{"formula": "rhombohedral Na2ScO6I", "sg": "R-3", "case": "(11-20) facet, d_slab = 8.2 Å", "xc": "DFT-r2SCAN", "ionization potential [eV]": 6.50}
{"formula": "Fr2MoOCl5", "sg": "I4mm", "case": "(100) surface, 14.5 Å film", "xc": "DFT-r2SCAN", "electron affinity [eV]": 4.48}
{"formula": "hexagonal TiRh3", "sg": "P63/mmc", "case": "(10-10) facet, d_slab = 9.4 Å", "xc": "rev-vdW-DF2", "work function [eV]": 4.58}
{"formula": "tetragonal YSeF", "sg": "P4/nmm", "case": "(101) facet, d_slab = 10.1 Å", "xc": "DFT (LDA)", "computed band gap [eV]": 1.66}
{"formula": "cubic MgZrIrIn", "sg": "F-43m", "xc": "MACE-MPA-0 (machine-learned potential)", "shear modulus (Hill average) [GPa]": 58.57, "Young's modulus (Hill average) [GPa]": 155.1, "elastic constant C11 [GPa]": 183.0, "elastic constant C12 [GPa]": 129.3, "elastic constant C44 [GPa]": 98.09, "Poisson's ratio (Hill average)": 0.324}
{"formula": "hexagonal Mn", "sg": "P63/mmc", "case": "(0001) facet, d_slab = 5.9 Å", "xc": "DFT-PBEsol", "work function [eV]": 5.18, "expt.": "Mn (I-43m): work function 3.95 eV"}
{"formula": "orthorhombic MnGaB", "sg": "Cmmm", "xc": "DFT-r2SCAN", "energy of formation [eV per atom]": -0.20}
{"formula": "monoclinic Hf9BiSi5", "sg": "C2/m", "case": "pair in the far arrangement", "xc": "HISS", "remark": "doubtful: it includes the strain energy of another functional's geometry", "interaction energy of the pair (negative for attraction) [eV]": -0.052}
{"formula": "orthorhombic ordered Mg1.5Zn4.5Al", "sg": "Immm", "case": "(001) facet, d_slab = 11.7 Å", "xc": "DFT-HSE06", "remark": "doubtful: it includes the strain energy of another functional's geometry", "surface energy [J/m²]": 0.82}
{"formula": "monoclinic In3GaAl2As6", "sg": "Cm", "case": "neutral antisite gallium on the aluminum sublattice (GaAl) (site 1 of 2), 36-atom host supercell", "xc": "DFT-HSE06", "computed widest gap near the Fermi level [eV]": 1.058, "computed gap between filled and empty levels [eV]": 1.058}
{"formula": "tetragonal Ga2SSe2", "sg": "I41md", "case": "neutral selenium vacancy (VSe), 30-atom supercell, elemental reference states", "xc": "DFT-HSE06", "defect formation energy [eV]": 2.26}
{"formula": "monoclinic ordered Zr2.5Ti0.5Sn", "sg": "Pm", "xc": "vdW-DF-cx", "remark": "doubtful: it includes the strain energy of another functional's geometry", "energy of formation [eV per atom]": -0.36}
{"formula": "Y3PtAl3Si2", "sg": "P-62m", "case": "(10-10) surface, 17.8 Å film", "xc": "DFT-HSE06", "computed band gap [eV]": 0.00}
{"formula": "ScPb2BiO6", "sg": "P21/c", "xc": "r2SCAN+rVV10", "hole mass (harmonic mean over directions) [m_e]": 2.593}
{"formula": "orthorhombic GaNbO4", "sg": "Pnc2", "xc": "DFT-r2SCAN", "computed smallest direct gap [eV]": 3.675}
{"formula": "cubic VOs", "sg": "Pm-3m", "case": "neutral osmium vacancy (Vac_Os), supercell of 32 atoms, under osmium-rich conditions", "xc": "MACE-MPA-0 (machine-learned potential)", "defect formation energy [eV]": 0.91}